crystal & symmetry & theory & result \\
\hline
monoclinic C$_{14}$H$_{14}$S$_{2}$ & No. 4 & r2SCAN+rVV10 & electron density of states mass 13 m_e; effective density of conduction states at 300 K 1.2e+21 per cm³; distance to the next conduction band 0.00 eV; hole mass 44 m_e; hole density of states mass 25 m_e; effective density of valence states at 300 K 3.1e+21 per cm³ \\
orthorhombic TiSi$_{2}$O$_{6}$ & No. 61 & r²SCAN & electron density of states mass 13 m_e; effective density of conduction states at 300 K 1.2e+21 per cm³; distance to the next conduction band 0.00 eV; hole mass 3.3 m_e; hole density of states mass 5.2 m_e; effective density of valence states at 300 K 3e+20 per cm³ \\
trigonal Rb$_{3}$SrCu$_{2}$Cl$_{9}$ & No. 164 & r2SCAN+rVV10 & electron density of states mass 3.8 m_e; effective density of conduction states at 300 K 1.9e+20 per cm³; distance to the next conduction band of its spin 0.00 eV; hole mass 2.6 m_e; hole density of states mass 4.2 m_e; effective density of valence states at 300 K 2.1e+20 per cm³ \\
trigonal Rb$_{3}$Mg$_{2}$HgCl$_{9}$ & No. 164 & r2SCAN+rVV10 & electron density of states mass 0.41 m_e; effective density of conduction states at 300 K 6.5e+18 per cm³; distance to the next conduction band 3.42 eV; hole mass 2.8 m_e; hole density of states mass 10 m_e; effective density of valence states at 300 K 8.2e+20 per cm³ \\
monoclinic Tl$_{3}$Y$_{2}$PuS$_{6}$ & No. 12 & r2SCAN+rVV10 & electron density of states mass 13 m_e; effective density of conduction states at 300 K 1.2e+21 per cm³; distance to the next conduction band of its spin 0.03 eV; hole density of states mass 17 m_e; effective density of valence states at 300 K 1.8e+21 per cm³; distance to the next valence band of its spin 0.11 eV \\
trigonal Na$_{3}$CrCl$_{6}$ & No. 163 & r2SCAN+U & electron density of states mass 7.4 m_e; effective density of conduction states at 300 K 5.1e+20 per cm³; distance to the next conduction band of its spin 0.00 eV; distance to the conduction bottom of the other spin 1.37 eV; hole mass 12 m_e; hole density of states mass 13 m_e \\
triclinic C$_{12}$H$_{10}$I$_{3}$N$_{2}$Sb & No. 2 & r2SCAN+rVV10 & electron density of states mass 6.6 m_e; effective density of conduction states at 300 K 4.2e+20 per cm³; distance to the next conduction band 0.01 eV; hole mass 5.9 m_e; hole density of states mass 5.7 m_e; effective density of valence states at 300 K 3.4e+20 per cm³ \\
trigonal Tl$_{3}$HgCd$_{2}$F$_{9}$ & No. 164 & r²SCAN & electron density of states mass 2.3 m_e; effective density of conduction states at 300 K 8.8e+19 per cm³; distance to the next conduction band 0.78 eV; hole mass 1.1 m_e; hole density of states mass 7.0 m_e; effective density of valence states at 300 K 4.6e+20 per cm³ \\
SrZnSbI & R-3m & r2SCAN+rVV10 & electron density of states mass 0.31 m_e; effective density of conduction states at 300 K 4.3e+18 per cm³; distance to the next conduction band 1.71 eV; hole mass 0.61 m_e; hole density of states mass 1.6 m_e; effective density of valence states at 300 K 4.9e+19 per cm³ \\
Fe2Pd(P2O7)2 & P21/c & r2SCAN+U & electron density of states mass 23 m_e; effective density of conduction states at 300 K 2.8e+21 per cm³; distance to the next conduction band of its spin 0.00 eV; hole density of states mass 19 m_e; effective density of valence states at 300 K 2.1e+21 per cm³; distance to the next valence band of its spin 0.00 eV \\
hexagonal K$_{5}$AuP$_{2}$ & No. 194 & r2SCAN+rVV10 & electron density of states mass 0.34 m_e; effective density of conduction states at 300 K 4.9e+18 per cm³; distance to the next conduction band 0.65 eV; hole mass 3.5 m_e; hole density of states mass 10 m_e; effective density of valence states at 300 K 8.3e+20 per cm³ \\
Sr3OSe2 & C2/c & r2SCAN+rVV10 & electron density of states mass 0.28 m_e; effective density of conduction states at 300 K 3.6e+18 per cm³; distance to the next conduction band 0.18 eV; hole mass 2.0 m_e; hole density of states mass 3.1 m_e; effective density of valence states at 300 K 1.4e+20 per cm³ \\
rhombohedral K$_{3}$Bi$_{3}$ZrS$_{8}$ & No. 166 & r2SCAN+rVV10 & electron density of states mass 0.75 m_e; effective density of conduction states at 300 K 1.6e+19 per cm³; distance to the next conduction band 0.42 eV; hole mass 0.98 m_e; hole density of states mass 8.1 m_e; effective density of valence states at 300 K 5.8e+20 per cm³ \\
triclinic C$_{14}$H$_{19}$CrNO$_{2}$S$_{2}$ & No. 2 & r2SCAN+rVV10 & electron density of states mass 6.4 m_e; effective density of conduction states at 300 K 4e+20 per cm³; distance to the next conduction band 0.03 eV; hole mass 48 m_e; hole density of states mass 16 m_e; effective density of valence states at 300 K 1.5e+21 per cm³ \\
monoclinic BaGa$_{2}$TiO$_{6}$ & No. 15 & r²SCAN & electron density of states mass 0.70 m_e; effective density of conduction states at 300 K 1.5e+19 per cm³; distance to the next conduction band 0.88 eV; hole mass 5.1 m_e; hole density of states mass 5.1 m_e; effective density of valence states at 300 K 2.9e+20 per cm³ \\
h-BN & - & r2SCAN+rVV10 & electron density of states mass 2.4 m_e; effective density of conduction states at 300 K 9.5e+19 per cm³; distance to the next conduction band 1.06 eV; hole mass 1.7 m_e; hole density of states mass 7.5 m_e; effective density of valence states at 300 K 5.1e+20 per cm³ \\